Na2PtSe2 in Cmc2_1, Fe substitutional on Pt by HSE06 => transition level above valence band (+1/0) 0.15 eV, transition level below conduction band (+1/0) 1.67 eV
Na8Ga2O7 in P2_1/c, Co substitutional on Ga, crystallographic site 4e, x/a = 0.19, y/b = 0.72, z/c = 0.15 by r2SCAN with HSE06 band edges => transition level above valence band (+2/+1) 0.06 eV, transition level below conduction band (+2/+1) 3.92 eV, transition level below conduction band (0/-1) 0.49 eV
CuGa2AsSe2 in I-4m2, O on As's site by HSE06 (remark: further charges may be stable) => transition level above valence band (+1/-1) 0.47 eV, transition level below conduction band (+1/-1) 0.41 eV
BaLa2PtO5 in P4/mbm, La antisite on the Ba site by r2SCAN with HSE06 band edges => transition level above valence band (0/-1) 3.03 eV, transition level below conduction band (0/-1) 0.64 eV
alpha-YSF, Eu substitutional on Y by HSE06 => transition level above valence band (0/-1) 1.54 eV, transition level below conduction band (0/-1) 0.74 eV
MgB9N in R-3m, N vacancy by DD-RSH-CAM (remark: further charges may be stable) => transition level above valence band (+1/0) 2.04 eV, transition level below conduction band (+1/0) 0.55 eV
SrLaMgTaO6 in Pc, W substitutional on Ta by r2SCAN with HSE06 band edges => transition level above valence band (+1/0) 4.16 eV, transition level below conduction band (+1/0) 1.64 eV, transition level above valence band (0/-1) 4.64 eV, transition level below conduction band (0/-1) 1.16 eV, transition level above valence band (-1/-2) 5.07 eV, transition level below conduction band (-1/-2) 0.73 eV
Cd3ZnSe4 in P-43m, Cd self-interstitial by r2SCAN+rVV10 with HSE06 band edges (remark: further charges may be stable) => transition level above valence band (+2/+1) 1.63 eV, transition level below conduction band (+2/+1) 0.06 eV, transition level above valence band (+1/0) 1.68 eV, transition level below conduction band (+1/0) 0.02 eV
tetragonal SrZrO3 in I4/mcm, Nb on Zr's site by r2SCAN with HSE06 band edges (remark: The perfect crystal gains by a distortion that a defect or a carrier set off in another calculation, so it is probably unstable at 0 K, and these numbers are for the undistorted form) => transition level above valence band (+1/0) 4.48 eV, transition level below conduction band (+1/0) 0.74 eV, transition level above valence band (0/-1) 4.77 eV, transition level below conduction band (0/-1) 0.46 eV, transition level above valence band (-1/-2) 5.20 eV, transition level below conduction band (-1/-2) 0.03 eV
PKU-5 (Al4B6O15), interstitial B by DD-RSH-CAM (remark: further charges may be stable) => transition level above valence band (-1/-2) 9.20 eV, transition level below conduction band (-1/-2) 1.23 eV, transition level above valence band (-2/-3) 9.29 eV, transition level below conduction band (-2/-3) 1.15 eV
Ba2AgSi3 in Fddd, vacant Si site, 32h site at (0.11, 0.3, 0.88) by HSE06 (remark: further charges may be stable) => transition level above valence band (+1/0) 0.06 eV, transition level below conduction band (+1/0) 0.10 eV
KCu2NbSe4 in Ama2, Mg on Cu's site, site 4a at 0 0 0.26 by HSE06 => transition level above valence band (0/-1) 1.88 eV, transition level below conduction band (0/-1) 0.33 eV
Sr2InNbO6 in P2_1/c, Cr substitutional on Nb by r2SCAN with HSE06 band edges (remark: further charges may be stable) => transition level above valence band (0/-1) 2.10 eV, transition level below conduction band (0/-1) 3.18 eV, transition level above valence band (-1/-2) 2.92 eV, transition level below conduction band (-1/-2) 2.35 eV
Ca5Bi3F in I4/mcm, F antisite on the Bi site, 8h site at (0.34, 0.84, 0) by r2SCAN+rVV10 with HSE06 band edges (remark: further charges may be stable) => transition level above valence band (+2/0) 0.28 eV, transition level below conduction band (+2/0) 0.14 eV
chalcopyrite CdSnP2 in I-42d, interstitial Sn by r2SCAN+rVV10 with HSE06 band edges (remark: further charges may be stable) => transition level above valence band (+4/+2) 0.16 eV, transition level below conduction band (+4/+2) 1.04 eV
stannite CuZn2InS4 in I-42m, vacant Cu site by DD-RSH-CAM => transition level above valence band (0/-1) 1.09 eV, transition level below conduction band (0/-1) 1.61 eV